DFT results

When Sc₄CBi₂N [P-3m1, trigonal] is calculated with r2SCAN, the 3d-projected electron count per Sc site in the occupied bands is 1.8, the occupied Sc 3d band center relative to the Fermi level is -2.55 eV, the 2p-projected electron count per C site in the occupied bands is 3.5, the occupied C 2p band center relative to the Fermi level is -2.46 eV, the 6s-projected electron count per Bi site in the occupied bands is 1.8 and the occupied Bi 6s band center relative to the Fermi level is -11.63 eV.